formula; space group; case; functional; average H binding energy [eV per atom]; ΔV/V0 on H insertion (V0 = volume of the H-free host) [%]; decomposition energy after full hydrogen extraction (negative if stable) [meV atom⁻¹]; abs(ΔV/V_empty) on insertion of its H [%]; average binding energy per H atom [eV]
MgPd3H; Pm-3m; element: H; r²SCAN; 0.40; 4.5; 8; 4.5; 0.40
LaGa2H; P3m1; element: H; PBE; 0.29; -0.4; -67; 0.4; 0.29
Mg2Rh10H3; P-3m1; element: H; r²SCAN; 0.17; 4.8; 12; 4.8; 0.17
LaAlSiH; I4_1md; element: H; r²SCAN; 0.06; 1.1; -56; 1.1; 0.06